DFT results

SCAN gives Bi2Mn2Sr (P-3m1) (remark: not the ground state; doubtful: it includes the strain energy of another functional's geometry) an enthalpy of formation of -0.33 eV per atom.

r2SCAN meta-GGA predicts that Cu2GeS2Se (Imm2) has an enthalpy of formation of -0.39 eV per atom.

DFT (PBEsol) predicts that BaSi8Sr3 (R32) has an enthalpy of formation of -0.42 eV per atom.

r2SCAN+D3(BJ)-ATM gives BrO6PtRb (P312) an enthalpy of formation of -0.41 eV per atom.

rev-vdW-DF2 gives RbPS2 (Cc) (remark: doubtful: it includes the strain energy of another functional's geometry) an enthalpy of formation of -0.74 eV per atom.

DFT (PBEsol) gives ZrAlC2 (P4/mmm) an enthalpy of formation of -0.01 eV per atom.

r2SCAN meta-GGA predicts that AuLiMgZr (F-43m) has an enthalpy of formation of -0.45 eV per atom.

mBEEF predicts that Pd3Cu2In (P-6m2) (remark: doubtful: it includes the strain energy of another functional's geometry) has an enthalpy of formation of 0.08 eV per atom.

PET-OMat-S (machine-learned potential) gives Sr2LaTaSe6 (R-3) an enthalpy of formation of -1.47 eV per atom.

HSE06 hybrid DFT gives LaNaSeTe (R-3m) an enthalpy of formation of -1.73 eV per atom.

MACE-MPA-0 (machine-learned potential) gives HfPtZn4 (P6/mmm) an enthalpy of formation of -0.36 eV per atom.

r2SCAN+D3(BJ) predicts that VW3 (Fm-3m) has an enthalpy of formation of -0.09 eV per atom.